{"formula": "the reaction CH3OH* → CH3* + OH* on Al-terminated γ-TiAl(110)", "xc": "harmonic transition-state theory on RPBE//rev-vdW-DF2", "remark": "may include the slab's own magnetism; the program warned about an electronic state", "log10 kf(200 °C) in s⁻¹": 3.2, "log10 kf(300 °C) in s⁻¹": 5.0, "log10 kf(400 °C) in s⁻¹": 6.4, "log10 of the reverse reaction rate per site in s⁻¹ at unit coverages and 300 °C": -5.5, "log10 of the reactive uptake coefficient per gas-surface collision at T = 300 °C": -8.7}
{"formula": "β-trisilicon tetranitride", "case": "substitutional Ge on the Si site, charge -1, spin 1/2, about Cs symmetry, nucleus: Si with 4 N at 1.70 to 1.75 Å, 3.15 Å from the atom with the most spin", "xc": "hybrid DFT (HSE06)", "remark": "this charge is never the stable one; the isotropic part lacks core polarization", "²⁹Si Fermi contact term [MHz]": -20.7, "anisotropic ²⁹Si hyperfine constant b (A∥ = a + 2b) [MHz]": -1.12}
{"formula": "the reaction ScBr* → Sc* + Br* on Al/Sc-terminated Al3Sc(111) precovered with 12.1 N per nm²", "case": "1.16 nm² cell", "xc": "RPBE//rev-vdW-DF2", "remark": "the surface itself rearranges; the layer rearranges into a higher form than its reference, and a lower one may exist; the layer has a lower arrangement that the search missed; the barrier may be too high, as the path starts above the reactants' lowest state; the saddle has no imaginary mode on a rigid slab; may include a further rebuilding of the surface", "intrinsic activation energy of the surface step, from the adsorbed reactant [eV]": 1.13}
{"formula": "bare Ru(0001) surface", "case": "reaction Ti(NMe2)4 → Ti(NMe2)3* + NMe2* (Ti(NMe2)4 = tetrakis(dimethylamido)titanium), 1.01 nm² surface unit cell", "xc": "rev-vdW-DF2//r²SCAN+rVV10", "remark": "r2SCAN+rVV10 missed its lab check on barriers", "TS energy relative to separated reactants [eV]": -2.31}